DFT results

Task: estimate the RPBE//rev-vdW-DF2 result for the reaction SiClN(CH3)2* → SiN(CH3)2* + Cl* on Ru/Si-terminated CsCl-type RuSi(110).
Answer: activation barrier from the adsorbed reactant 0.62 eV

Q: What does HSE06 give for bismuth incorporated on the hafnium sublattice in baddeleyite-type HfO2 (ground-state configuration in each charge state) (remark: not checked against measurements)?
A: The relaxation volume (charge +1, Fermi level at the valence band top) is 2.9 Å³, the relaxation volume (charge +1, Fermi level at the conduction band bottom) is 2.9 Å³, the slope of the formation energy with tensile biaxial strain in the (001) plane (charge +1, Fermi level at the valence band top) is 1 meV/% and the slope of the formation energy with tensile strain under uniaxial stress along [100] (charge +1, Fermi level at the valence band top) is 21 meV/%.

Task: estimate the r2SCAN result for interstitial O in amorphous In-Ga-Zn-O with an In:Ga:Zn atomic ratio of 2:3:1 (at a site where it rests at charge 0 as a peroxide ion, with O bonded to In at 2.12 Å, In at 2.19 Å, and O bonded to Ga at 2.00 Å, Ga at 2.03 Å) (remark: a learned potential made the glass; not checked against measurements, and a related check on crystals missed; a single hole may be bound too weakly; one site in one model).
Answer: effective correlation energy U -0.22 eV

Q: What does PBEsol give for Pd migration by the vacancy mechanism in fcc Ir (Fm-3m) (path: the lowest for long-range travel, on Ir's site, paired with a vacancy of Ir) (remark: a rival form or path lies close; this method missed its lab check)?
A: The migration barrier at a hydrostatic volume change of -1.5% is 2.901 eV, the migration barrier at a hydrostatic volume change of +1.5% is 2.659 eV, the migration barrier at -2% biaxial strain in the (111) plane in the most favourable orientation is 2.893 eV, the migration barrier at +2% biaxial strain in the (111) plane in the most favourable orientation is 2.438 eV, the migration barrier at -1% strain under uniaxial stress along [100] in the most favourable orientation is 2.719 eV and the migration barrier at +1% strain under uniaxial stress along [100] in the most favourable orientation is 2.591 eV.

Task: estimate the rev-vdW-DF2 on r²SCAN+rVV10 geometries result for Br/V_C-graphene (one Br atom, single vacancy, free-standing sheet) (at the landing position).
Answer: net spin moment 0.87 μB

Task: estimate the ωB97X-D3(BJ) result for gaseous RuMeCl2 (name: dichloro(methyl)ruthenium).
Answer: Ru-C distance 2.029 Å, Ru-Cl distance (center to ligand) 2.224 Å, smallest C-Ru-Cl angle 96 degrees, largest C-Ru-Cl angle 100 degrees and Cl-Ru-Cl angle 164 degrees

Task: estimate the PBEsol result for polar orthorhombic (Pca21) Hf0.5Zr0.5O2 with Sr on 3.12% of the cation sites and compensating vacancies on 1.56% of the O sites (stress-free, one quasi-random Zr16Hf15SrO63 cell, uniform polarization reversal with oxygen crossing the cation planes, through Pbcm) (remark: not checked against measurements).
Answer: switching barrier 148.1 meV per formula unit, energy of the reversed state relative to the start, with the dopants left in place 0.6 meV per formula unit and spontaneous polarization (half the charge switched along c) 65.1 μC/cm²

Q: What does transition-state theory on r²SCAN+rVV10 give for the reaction O-[C4H12NSi]* + Ru(EtCp)2 → O-Ru(EtCp)* + [C4H12NSi]EtCp (Ru(EtCp)2 = bis(ethylcyclopentadienyl)ruthenium) at a full inhibitor layer of bis(dimethylamino)dimethylsilane (bound by SiMe2(NMe2)2 + H* → SiC4H12N* + C2H7N; 2.0 per nm²) on OH- and NH-terminated β-Si3N4(0001) (6.0 OH/nm², 6.0 NH/nm²) (1.50 nm² slab cell, gas phase at 10 Pa) (remark: not checked against measurements; from a constrained structure, not a true saddle; the slab has a lower form; with estimated vibrations)?
A: The log10 of the prefactor of the reaction from the adsorbed state in s⁻¹ (250 °C) is 13.2 and the log10 of the rate constant of the reaction from the adsorbed state in s⁻¹ (250 °C) is -67.4.